crystal & symmetry & method & formation energy [eV/atom] & experimental value \\
\hline
TcOCl2F & Immm & vdW-DF3-opt2 & -1.31 & - \\
Zr2Ni3Rh3 & Pmmm & r2SCAN & -0.60 & - \\
rutile VO2 & P4_2/mnm & PBE & -2.34 & formation enthalpy -713 kJ/mol, or -2.46 eV/atom (tetragonal) \\
rhombohedral La2CoMnO6 & - & r2SCAN+U & -2.84 & - \\
RuMoBr6 & Pmm2 & r2SCAN+U+rVV10 & -0.62 & - \\
InSiI5 & C2/c & r2SCAN+rVV10 & -0.44 & - \\
TiVF6 & R-3 & r2SCANh & -3.62 & - \\
Sm2MgN4S & P4/nmm & r2SCAN+rVV10 & -1.30 & - \\
GdMgPt & P-62m & r2SCAN & -0.97 & - \\
ScAu8 & I4/mmm & r2SCAN & -0.27 & - \\
ZrPt4 & I4/m & PBE & -0.72 & - \\
SrYbF4 & I41/amd & r2SCAN & -4.13 & - \\
CsCl-type YSb & Pm-3m & r2SCAN+rVV10 & -0.97 & YSb (NaCl type, Fm-3m): formation enthalpy -50 kcal/mol \\
Na3GdCl6 & R-3 & PBE & -2.04 & - \\
InGaTe5 & I-4 & r2SCAN+rVV10 & -0.29 & - \\
LaCu2Si2 & I4/mmm & r2SCAN & -0.61 & - \\
MnBO4 & I-4 & PBE & -1.72 & - \\
EuH2B2O3 & P2_1 & r2SCAN & -1.94 & - \\
AcAlF6 & P4_2/mcm & r2SCAN+rVV10 & -4.20 & - \\
SrSn & Cmcm & r2SCAN & -0.80 & - \\
TlFe(CO3)2 & R-3c & r2SCAN & -1.43 & - \\
MgBeC & F-43m & PBE & 0.26 & - \\
LiZnGaO3 & P2_1/c & r2SCAN & -1.98 & - \\
K2FeO3 & Cmcm & r2SCAN+U & -1.60 & - \\